First-principles data

unsupported 7-cation-layer ZrO2 (110) slab cleaved from the monoclinic P21/c phase, unpassivated by r²SCAN+rVV10 (remark: not checked against measurements; the k-mesh can miss a band edge) => E_vac − E_VBM at the surface with the higher E_vac 5.71 eV, depth of the valence band maximum below the lower of the two surface vacuum levels 5.65 eV, EA (higher-vacuum-level surface) 1.90 eV, electron affinity (E_vac − EC), lower-E_vac surface 1.84 eV, calculated electronic band gap (counting any surface states) 3.81 eV